{"formula": "BaSr2Hf3O9", "sg": "P4/mmm", "case": "neutral vacant Sr site, 30 atoms per supercell", "xc": "DFT (PBEsol)", "remark": "doubtful: the moment doesn't fit the electron count, so bands are partly filled on this k-mesh", "net spin moment of the cell [μB]": 1.105, "largest spin moment on one atom [μB]": 0.083}
{"formula": "rutile MnF2", "case": "Bi substitutional on Mn, 1-in-8 replacement", "xc": "r2SCAN meta-GGA", "remark": "doubtful: the run may have ended in a false, metastable or unconverged electronic or spin state", "net spin moment of the cell [μB]": 4}
{"formula": "B12AsP", "sg": "R3m", "case": "neutral B vacancy (site 3 of 4), 56-atom cell", "xc": "DFT (PBEsol)", "net spin moment of the cell [μB]": 1, "largest spin moment on one atom [μB]": 0.055}
{"formula": "Sn3SiGe5C9", "sg": "P31m", "case": "Sb substituting for Sn, 1 in 6", "xc": "PW91", "remark": "doubtful", "net spin moment of the cell [μB]": 0.004, "largest spin moment on one atom [μB]": 0.000}
{"formula": "Ga6P5As", "sg": "R3", "case": "Pb substitutional on Ga (site 3 of 4), 1-in-12 replacement", "xc": "DFT (PBEsol)", "remark": "doubtful", "net spin moment of the cell [μB]": 0.000, "largest spin moment on one atom [μB]": 0.000}
{"formula": "rutile NiF2", "sg": "P42/mnm", "case": "S substituting for F, under -0.8% of biaxial strain in the (001) plane, 1 in 16", "xc": "DFT (PBEsol)", "net spin moment of the cell [μB]": 1, "largest spin moment on one atom [μB]": 1.560}
{"formula": "SnC", "sg": "P63mc", "case": "neutral Sn vacancy (site 1 of 2), 32-atom cell", "xc": "DFT (PBEsol)", "remark": "doubtful", "net spin moment of the cell [μB]": 0.333, "largest spin moment on one atom [μB]": 0.061}
{"formula": "ordered Mg0.5Zn0.5O", "sg": "P3m1", "case": "neutral vacant Mg site (site 3 of 3), 36 atoms per supercell", "xc": "r2SCAN meta-GGA", "net spin moment of the cell [μB]": 2, "largest spin moment on one atom [μB]": 0.327}
{"formula": "NaBiTi2O6", "sg": "R3", "case": "neutral vacant Bi site, 40 atoms per supercell", "xc": "DFT (PBE)", "net spin moment of the cell [μB]": 1, "largest spin moment on one atom [μB]": 0.218}
{"formula": "ordered AlP0.6As0.4", "sg": "I-4m2", "case": "neutral vacant As site, 50 atoms per supercell", "xc": "DFT-LDA", "net spin moment of the cell [μB]": 0.946, "largest spin moment on one atom [μB]": 0.044}
{"formula": "BiSb3Se3Te3", "sg": "Cm", "case": "neutral Sb on the Se site (next to 3 Sb), 30 atoms per supercell", "xc": "PBE+D3(BJ)", "remark": "doubtful", "net spin moment of the cell [μB]": 0.003, "largest spin moment on one atom [μB]": 0.000}
{"formula": "bütschliite K2CaC2O6", "case": "neutral vacant K site, 33 atoms per supercell", "xc": "PBE+D4", "remark": "doubtful: the moment doesn't fit the electron count, so bands are partly filled on this k-mesh", "net spin moment of the cell [μB]": 0.779, "largest spin moment on one atom [μB]": 0.060}